Al<sub>3</sub>Sc (space group Pm-3m), solute Mo atoms, rich limits from the elemental reference phases or the onset of spontaneous vacancy formation, neglecting secondary compound phases by DFT-r2SCAN (remark: this method missed its lab check) => equilibrium activation energy for diffusion by the Al vacancy mechanism, relative to its most stable site (Al-rich limit) 4.58 eV, activation energy for Al-vacancy-mediated diffusion at equilibrium under Sc-rich conditions, referenced to the most stable site 2.77 eV